Ga(C₇H₁₃N)Cl₂H in the solid state (where C₇H₁₃N has the SMILES string C₁CN₂CCC₁CC₂), molecular crystal, space group Pbcm, 4 formula units per primitive cell by rev-vdW-DF2 => mean Ga-Cl bond length 2.213 Å, mean Ga-N bond length 2.044 Å, shortest intermolecular H-H contact 2.10 Å, shortest intermolecular Cl-H contact 2.77 Å, shortest intermolecular C-H contact 2.91 Å, shortest intermolecular Ga-C contact 4.26 Å